Computed values

Compound & Case & Method & Remark & Core-level C 1s binding-energy shift (relative to C bonded to O and Co in gaseous CoCp(CO)2) [eV] \\
\hline
clean β-Si3N4(0001) surface & C atom (bonded to O and Co, and to N of the surface; one of 2 alike) of intact adsorbed CoCp(CO)2, 0.67 nm⁻² coverage & HSE06 ΔSCF on r2SCAN+rVV10 geometries & not checked against measurements; the surface is metastable, as it has a lower form; less sure, as electrons probably drifted into a level that the hole pulls down & -0.11 \\